Simulation summary

r²SCAN run on Ba2AuZnGe2 (No. 187) finished: formation energy from the elements = -0.66 eV per atom
r²SCAN run on Cu3TiS4 (No. 121) finished: formation energy from the elements = -0.74 eV per atom
r²SCAN run on MgSbAsO6 (No. 163) finished: formation energy from the elements = -1.81 eV per atom
r²SCAN run on Mg8AgAu2 (Immm) finished: formation energy from the elements = -0.32 eV per atom
r²SCAN run on Hf4GeAs7 (No. 6) finished: formation energy from the elements = -0.82 eV per atom
r²SCAN run on Cu2CdO3 (No. 59) finished: formation energy from the elements = -0.89 eV per atom
r²SCAN run on Ta4NiSi (P4/mcc) finished: formation energy from the elements = -0.44 eV per atom
r²SCAN run on IrPt5 (No. 65) finished: formation energy from the elements = 0.06 eV per atom
r2SCAN+rVV10 run on K9Fe2S7 (No. 198) finished: formation energy from the elements = -1.23 eV per atom
r2SCAN+U run on Sr3Fe2(SeO3)6 (No. 167) finished: formation energy from the elements = -1.71 eV per atom
r²SCAN run on Sr3AgAl4 (No. 59) finished: formation energy from the elements = -0.25 eV per atom
r²SCAN run on YCr2Fe2 (No. 139) finished: formation energy from the elements = 0.31 eV per atom
r²SCAN run on Pr3Co4Sn13 (Pm-3n) finished: formation energy from the elements = -0.28 eV per atom
r2SCAN+U+rVV10 run on KPbMnCl5 (No. 15) finished: formation energy from the elements = -1.63 eV per atom
r²SCAN run on BaCu3Si (No. 129) finished: formation energy from the elements = -0.14 eV per atom
r2SCAN+rVV10 run on K2CaSnBr6 (No. 146) finished: formation energy from the elements = -1.71 eV per atom